According to HSE06, the Si-site vacancy in the interface region of SiO2 on a 4H-SiC(1-100) substrate (2.1 Å into the 4H-SiC from interface 2, at a site bonded to 4 C) (remark: one site in one model; one charge is only metastable; the defect moves or rebonds away from this site; includes a wider rearrangement of the stack; this method missed its lab check) has an Et − Ev (0/-1), 4H-SiC of 3.31 eV, a (0/-1) level below EC of 4H-SiC of -0.18 eV, a thermodynamic charge-state transition energy (0/-1) measured from the valence band top of amorphous SiO2 of 5.81 eV and a depth of the (0/-1) defect level below the conduction band edge of amorphous SiO2 of 1.66 eV.